Compound, Symmetry, Functional, E_surf [J/m^2]
(103)-oriented ordered TiRu2Sn0.5Ge0.5 surface, "I4_1/amd, #141", r2SCAN+rVV10, 2.79